formula, symmetry, system, method, remark, electron affinity χ [eV]
KRbSb2S4(100) surface, "C2, No. 5", 7.6 Å thin film, AM05, -, 1.94
MoWSSe3, "P21/m, No. 11", "two-dimensional crystal, 1-layer", DFT (PBEsol), doubtful, 4.01
MnPt3O8, -, sheet, DFT (r2SCAN), -, 5.81
VSe2, "Cmce, No. 64", "two-dimensional crystal, number of layers: 2", v2-sregTM, -, 5.43
AgIBr2(100) surface, "C2/m, No. 12", 7.4 Å thin film, DFT (LDA), -, 5.28
ordered CdSe0.5Te0.5(100) surface, "Pmn21, No. 31", 4.5 Å thin film, r²SCAN+rVV10, -, 3.52
BiRhSe(001) surface, "P213, No. 198", 12.6 Å thin film, DFT (PBEsol), -, 4.48
AlIn2N3(11-20) surface, "P-3m1, No. 164", 9.4 Å thin film, HISS, -, 4.48
ZrPbF6(110) surface, "Cmme, No. 67", 12.5 Å thin film, DFT (PBEsol), -, 3.25
PdRb2H4(100) surface, "I4/mmm, No. 139", 15.0 Å thin film, DFT (r2SCAN), -, 1.91
TiWO4, -, "(110) slab, ~7 Å thick ({100} of the parent tetragonal lattice), outermost O replaced by Se", DFT (r2SCAN), -, 5.16
CrMgRbBr6, -, "(11-20) slab, ca. 10 Å thick", DFT (r2SCAN), -, 5.46
Pb2SnSSe2, Imm2, "(100) surface, 6.3 Å film", N12, -, 3.87
In3GaAl2N6, C2, "(100) surface, 14.9 Å film", DFT (r2SCAN), -, 4.22
ordered RbCl0.2I0.8(010) surface, "Immm, No. 71", 10.8 Å thin film, DFT (PBEsol), -, 1.66
Gd2O3, -, "(11-20) slab, t ≈ 7 Å, outermost Gd atoms replaced with La", DFT (PBEsol), -, 1.12